Computed values

crystal; symmetry; case; theory; remark; surface energy σ [J m-2]; expt.
(110) Ni2PtFeMn2 surface; P4mm; film thickness 3.8 Å; DFT-r2SCAN; -; 1.94; -
(10-10) NbHf2C3 surface; P-3m1; film thickness 11.1 Å; DFT-r2SCAN; -; 3.69; -
(100) IrRuO4 surface; I41md; film thickness 9.5 Å; DFT-r2SCAN; -; 1.68; -
(10-11) NiTaSi surface; R-3m; film thickness 6.6 Å; HSEsol; doubtful: it includes the strain energy of another functional's geometry; 2.57; -
(001) Rh2B surface; Pnnm; film thickness 4.7 Å; DFT-PBEsol; -; 2.91; -
(10-10) Cu2CeMg surface; P63/mmc; film thickness 3.9 Å; MACE-MPA-0 (machine-learned potential); -; 1.22; -
Cr3Rh4; I4/mmm; (100) surface, 3.9 Å film; r2SCAN+rVV10; doubtful: it includes the strain energy of another functional's geometry; 2.97; -
(010) AuPdCa2 surface; P21/m; film thickness 8.9 Å; DFT-HSE06; doubtful: it includes the strain energy of another functional's geometry; 0.79; -
(100) ZnCaP surface; C2/m; film thickness 9.6 Å; HSEsol; doubtful: it includes the strain energy of another functional's geometry; 1.14; -
(100) CoCaSi surface; P4/nmm; film thickness 9.7 Å; PET-OMat-S (machine-learned potential); -; 1.08; -
(110) AlZnCuNi surface; P4mm; film thickness 8.2 Å; r2SCAN-L; doubtful: it includes the strain energy of another functional's geometry; 1.34; -
(11-20) SnPdAg2 surface; P-6m2; film thickness 6.0 Å; DFT-PBEsol; -; 0.79; -
(10-11) AlB2-type YB2 surface; -; film thickness 6.8 Å; SG4; doubtful: it includes the strain energy of another functional's geometry; 2.07; -
(11-20) LaCsSTe surface; R3m; film thickness 8.9 Å; DFT-r2SCAN; -; 0.44; -
(110) CrMo surface; Pm-3m; film thickness 12.7 Å; MS-PBEl; doubtful: it includes the strain energy of another functional's geometry; 3.17; -
(11-20) wurtzite CdO surface; -; film thickness 3.6 Å; DFT-PBEsol; -; 0.75; CdO (Fm-3m): mean surface energy = 0.5 J/m² (rough surface enthalpy from heat of dissolution of powder, heat of solution calorimetry)
(100) LaSb2 surface; P4/nmm; film thickness 13.6 Å; DFT-r2SCAN; -; 0.42; -
(010) Mo2W3V3 surface; Immm; film thickness 8.7 Å; PET-OMat-S (machine-learned potential); -; 2.91; -
(100) zircon-type CrEuO4 surface; -; film thickness 7.3 Å; DFT-PBEsol; -; 0.40; -
(10-10) Cd2MgSe3 surface; P-3m1; film thickness 6.8 Å; DFT-HSE06; -; 0.62; -
(10-10) AgK2Rb3Sb2 surface; R-3m; film thickness 8.7 Å; DFT-PBEsol; -; 0.35; -
(100) PtIrCaSi2 surface; P4/nmm; film thickness 4.1 Å; PET-OMAD-S (machine-learned potential); -; 1.53; -
(110) Rh5Y4Ca surface; P4/mmm; film thickness 9.6 Å; optB88-vdW; doubtful: it includes the strain energy of another functional's geometry; 1.46; -
(111) Co8N surface; Fm-3m; film thickness 4.1 Å; MACE-MPA-0 (machine-learned potential); -; 2.44; -
Ga2Al3P4As; Imm2; (010) surface, 5.8 Å film; DFT-PBEsol; -; 0.96; -
(11-20) Ge3SeTe2 surface; P3m1; film thickness 4.1 Å; LAK; doubtful: it includes the strain energy of another functional's geometry; 0.15; -
Ca2ZnNAs; P21/m; (100) surface, 12.7 Å film; DFT-r2SCAN; -; 0.79; -
(110) Co5Mn surface; P4/mmm; film thickness 6.9 Å; DFT-HSE06; doubtful: it includes the strain energy of another functional's geometry; 0.99; -
(010) MgLiCl2Br surface; P21/m; film thickness 11.3 Å; WC; doubtful: it includes the strain energy of another functional's geometry; 0.30; -
(100) Al3Ni5 surface; Pbam; film thickness 7.4 Å; r2SCAN-L; doubtful: it includes the strain energy of another functional's geometry; 2.18; -
(110) Zn2NiFe surface; P4/mmm; film thickness 3.7 Å; PET-OMat-S (machine-learned potential); -; 1.47; -
NaSnF2Cl; P21/m; (010) surface, 9.9 Å film; DFT-HSE06; doubtful: it includes the strain energy of another functional's geometry; 0.16; -